First-principles data

rev-vdW-DF2//r2SCAN+rVV10 gives the reaction H* → H(g) (desorption of a radical) at a surface Si atom at a step's edge on H-covered 4H-SiC(000-1) with bilayer steps (2.62 nm² cell) (remark: not checked against measurements) a desorption energy of 3.97 eV.
RPBE//r2SCAN+rVV10 predicts that the reaction C2H5* → C2H5(g) (desorption of a radical) at a surface Ga atom at the trench's edge on GaAs (001) (beta2(2x4) reconstruction, otherwise clean) (a neighbouring As bears nothing, 2.55 nm² cell) (remark: not checked against measurements) has a desorption energy of 0.91 eV.